DFT results

| Formula | System | Theory | Remark | Activation barrier from the adsorbed state [eV] | Transition state energy with respect to the isolated reactants [eV] | E_a,rev [eV] | Overall barrier height, largest energy difference between any state and a later, higher one [eV] |
|---|---|---|---|---|---|---|---|
| otherwise Cl-passivated Si(001)-2×1 surface | reaction GeH3C4H9(g) → GeH2C4H9* + H* (dissociative adsorption) at the two atoms of one dimer (bare Si and bare Si), lateral cell area of 2.36 nm² | HSE06-D3(BJ)//r2SCAN+rVV10 | r2SCAN+rVV10 missed its lab check on barriers | 0.30 | -0.94 | 1.58 | 0.30 |